orthorhombic La6Ni2Ga (Immm, orthorhombic)
functional: DFT-r2SCAN
electron occupation of the 4s subshell per gallium atom: 1.2
band center ε_4s − E_F of occupied Ga states: -6.00 eV
electron occupation of the 4p subshell per gallium atom: 2.1
band center ε_4p − E_F of occupied Ga states: -1.46 eV

monoclinic Ba7SrPd3 (Cm, monoclinic)
functional: r2SCAN+rVV10
ħω_p: 1.65 eV
root-mean-square Fermi velocity: 3.29 ×10⁵ m/s
ρ·λ: 62.9 ×10⁻¹⁶ Ω m²
min. plasma freq.: 1.52 eV
largest intraband plasma frequency: 1.74 eV
ρλ along the most favorable axis: 57.3 ×10⁻¹⁶ Ω m²